Computed values

| crystal | method | log10 of the oxide selectivity |
|---|---|---|
| GeMe3(NEt2), 100 °C | B3LYP-D3(BJ) saddle energies with OrbMol vibrations in transition-state theory | 12.4 |
| SiMe3(OMe), 150 °C | B3LYP-D3(BJ) energies with OrbMol vibrations in transition-state theory | 3.62 |
| SiCl$_{4}$ molecule at 450 °C | B3LYP-D3(BJ) energies with OrbMol vibrations in transition-state theory | -2.74 |
| SiMe(tBu)(iPr)(OMe), 240 °C | B3LYP-D3(BJ) energies with OrbMol vibrations in transition-state theory | 5.14 |
| GeHMe2(NMe2), 100 °C | B3LYP-D3(BJ) energies with OrbMol vibrations in transition-state theory | 12.3 |
| BCl$_{3}$ molecule at 150 °C | B3LYP-D3(BJ) saddle energies with OrbMol vibrations in transition-state theory | -4.83 |
| Me3SiN(CC(F)(F)F)2 at 100 °C | B3LYP-D3(BJ) energies with OrbMol vibrations in transition-state theory | 8.52 |
| SnMe2(OCH2CF3)2, 250 °C | B3LYP-D3(BJ) saddle energies with OrbMol vibrations in transition-state theory | 0.26 |